Calculated properties

Q: What does r2SCAN meta-GGA give for PtSi (Pnma, orthorhombic) (structure type MnP, lattice parameters b < a < c, [100] tensile test under uniaxial stress conditions) (remark: in r2SCAN the structure is unstable, or nearly so, even before it's strained)?
A: The true stress σ at a tensile strain of 12.5% is 9.85 GPa, the true stress σ at a tensile strain of 13.8% is 9.49 GPa and the true stress σ at a tensile strain of 15% is 9.21 GPa.

Task: estimate the DFT (PBEsol) result for Al2MgO4 (Fd-3m, cubic) (spinel-type structure, tensile loading in the [100] direction, remaining stresses relaxed to zero).
Answer: true stress σ at a tensile strain of 15% 21.9 GPa